First-principles data

formula & symmetry & theory & volume [Å^3/atom] \\
\hline
LiNbO3-type ZnSnO$_{3}$ & - & DFT-PBEsol & 11 \\
IrRh$_{3}$Co$_{4}$Al$_{8}$ & P4/mmm & DFT-PBEsol & 12 \\
ordered Mg$_{0.25}$Hg$_{0.5}$Zn$_{0.25}$S & R3m & SevenNet-l3i5 (machine-learned potential) & 24 \\
VSe$_{2}$H & R3m & vdW-DF2 & 17 \\
In$_{3}$Bi$_{3}$Se$_{7}$S & R3m & DFT-PBEsol & 30 \\
Hf$_{4}$Zr$_{2}$MnZn$_{5}$ & Cm & DFT (r2SCAN) & 18 \\
Y$_{6}$In$_{2}$C & Fm$\bar{3}$m & MACE-MPA-0 (machine-learned potential) & 26 \\
HfNb3CN2 & Imm2 & MACE-MPA-0 (machine-learned potential) & 13 \\
Ta$_{4}$WSe$_{10}$ & Cm & rVV10 & 23 \\
ordered CuAl$_{0.5}$In$_{0.5}$S$_{2}$ & C2 & DFT (r2SCAN) & 20 \\
Al$_{3}$B$_{3}$N$_{3}$SbP$_{2}$ & P31m & vdW-DF3-opt2 & 12 \\
Co$_{3}$NiCu$_{6}$ & C2 & DFT-PBEsol & 11 \\